Simulation summary

* cubic CoSi2(110)/orthorhombic Cu3Ge(100) junction, coincidence cell 3: r2SCAN+rVV10 ideal work of separation (W_sep) 2.67 J/m², shortest interatomic distance across the interface 2.35 Å, ΔΦ (film relative to the substrate) 0.182 eV
* cubic ZrN(100)/tetragonal MoO2(100) junction, coincidence cell 2: r2SCAN+rVV10 ideal work of separation (W_sep) 2.15 J/m², shortest interatomic distance across the interface 2.01 Å, ΔΦ (film relative to the substrate) -4.06 eV